Computed values

formula	case	functional	remark	infrared intensity (per cell, field normal to the surface) [km/mol]
(101)-oriented alpha-cristobalite SiO2 with 4.9 Q3 Si-OH surface sites per nm²	band of the Hf-O stretch of OH bonded to Hf (mixed with the bend of OH bonded to Hf; the 2nd highest in wavenumber of 3 such; one mode per cell) at the reacting site before the step Hf-O-H* + HfCl4 → Hf-O-HfCl3* + HCl (earlier: HfCl4 binds at O-H and loses Cl as HCl, then H2O replaces the grafted group's Cl with OH, releasing HCl (three times)), simulation cell of 1.6 nm²	rev-vdW-DF2	not checked against measurements; less sure, as it couples to atoms that were held	1.0